monoclinic S4 Sb6 Te5 (space group C2/m, #12), 2D sheet, 2-layer stack by HISS+SOC => electron affinity 4.76 eV